Simulation summary

| Compound | Symmetry | Functional | Remark | Result |
|---|---|---|---|---|
| Sc₂GeS | #166 | PET-OMat-S (machine-learned potential) | - | elastic constant C44 68.14 GPa; Poisson's ratio (Voigt–Reuss–Hill average) 0.290; longitudinal sound velocity vl (polycrystalline) 5.576 km/s; S-wave velocity of the polycrystalline material 3.031 km/s; Debye temperature from elastic constants 373.9 K |
| NbNi₈ | #139 | r2SCAN meta-GGA | doubtful | elastic constant C44 131.3 GPa; Poisson's ratio (Voigt–Reuss–Hill average) 0.317; longitudinal sound velocity vl (polycrystalline) 6.098 km/s; S-wave velocity of the polycrystalline material 3.154 km/s; Debye temperature from elastic constants 470.4 K |
| Ba₂Ga₃Si | #187 | SevenNet-l3i5 (machine-learned potential) | - | elastic constant C44 16.11 GPa; Poisson's ratio (Voigt–Reuss–Hill average) 0.308; longitudinal sound velocity vl (polycrystalline) 3.526 km/s; S-wave velocity of the polycrystalline material 1.856 km/s; Debye temperature from elastic constants 202.7 K |
| Ti₄SiBi₂ | #140 | MACE-MPA-0 (machine-learned potential) | - | elastic constant C44 52.21 GPa; Poisson's ratio (Voigt–Reuss–Hill average) 0.263; longitudinal sound velocity vl (polycrystalline) 4.662 km/s; S-wave velocity of the polycrystalline material 2.644 km/s; Debye temperature from elastic constants 325.2 K |
| Ge9C | R3m | PET-OMAD-S (machine-learned potential) | - | elastic constant C44 37.58 GPa; Poisson's ratio (Voigt–Reuss–Hill average) 0.265; Vickers hardness (empirical model) 6.157 GPa; longitudinal sound velocity vl (polycrystalline) 4.861 km/s; S-wave velocity of the polycrystalline material 2.751 km/s; Debye temperature from elastic constants 332.7 K |
| ordered AlP₀.₅As₀.₅ | #122 | MACE-MPA-0 (machine-learned potential) | - | elastic constant C44 56.39 GPa; Poisson's ratio (Voigt–Reuss–Hill average) 0.304; Vickers hardness (empirical model) 6.250 GPa; longitudinal sound velocity vl (polycrystalline) 6.973 km/s; S-wave velocity of the polycrystalline material 3.700 km/s; Debye temperature from elastic constants 439.7 K |
| ScNi₆Si₆ | #191 | SevenNet-0 (machine-learned potential) | - | elastic constant C44 54.35 GPa; Poisson's ratio (Voigt–Reuss–Hill average) 0.339 |
| CdZn₄Se₂Te₃ | #160 | PET-OMat-S (machine-learned potential) | - | elastic constant C44 14.72 GPa; Poisson's ratio (Voigt–Reuss–Hill average) 0.311; longitudinal sound velocity vl (polycrystalline) 3.579 km/s; S-wave velocity of the polycrystalline material 1.874 km/s; Debye temperature from elastic constants 204.5 K |